According to r2SCAN+rVV10, FeTaTe₅ [Cmcm, no. 63] has a net magnetization of 0.0 μ_B/atom.
At the DFT (r2SCAN) level, PaUSbN₂ [I4mm, no. 107] shows a net magnetization of 0.4 μ_B/atom.